Simulation summary

KTa8C8 [#139] | r2SCAN | modulus of rigidity (G) 99 GPa | E-modulus 254 GPa
Pt5Bi2Sb4 (0001) surface [#164] | r2SCAN+D4 | specific surface energy 0.4 J m⁻²
MgCo2Ge2 [#139] | r2SCAN | cell volume per atom 15 Å³ per atom
CuCoO2 [#131] | r2SCAN+U | computed minimum vertical gap between the valence and conduction bands 1.33 eV
Ti5MnC6 [#12] | r2SCAN | calculated density 5.12 g cm⁻³ | energy above the lowest-energy combination of other phases 61 meV per atom | cohesive energy 6.79 eV/atom | DOS at the Fermi level 0.12 per eV per atom
MgBeGeO4 (112) surface [#62] | r2SCAN | specific surface energy 1.6 J m⁻²
Lu2PtGe6 [#64] | r2SCAN | cell volume per atom 19 Å³ per atom
CsRbPt (11-24) surface [#194] | r2SCAN+rVV10 (remark: perhaps lowered by a distortion) | specific surface energy 0.3 J m⁻²
Cu16Si7As2Se23 [#1] | r2SCANh | calculated density 5.28 g cm⁻³ | energy above the lowest-energy combination of other phases 29 meV per atom
BaNb7O9 (001) surface [#123] | the study of adsorption in BEEF-vdW (on RPBE's structures) | standard deviation of the hydrogen adsorption energy over the BEEF-vdW ensemble 0.17 eV | BEEF-vdW uncertainty in the adsorption energy of OH 0.29 eV | σ_BEEF-vdW(ΔE_ads(H) − ΔE_ads(OH)) 0.28 eV
SmIrIn [P63mc] | r2SCAN | calculated density 11.51 g cm⁻³ | energy above the lowest-energy combination of other phases 159 meV per atom | DOS at the Fermi level 0.68 per eV per atom
Ca3LaFe8As8 (001) surface [#16] | r2SCAN | specific surface energy 0.6 J m⁻²
Cr2O5 [Pnma] | r2SCAN+U | cell volume per atom 13 Å³ per atom
SrCa2CuZn2Si3 [Cmcm] | LDA | K0 67 GPa
La3AlC [#74] | r2SCAN | formation energy -0.3 eV/atom
CaAsOF5 [#1] | r2SCAN | modulus of rigidity (G) 18 GPa | E-modulus 41 GPa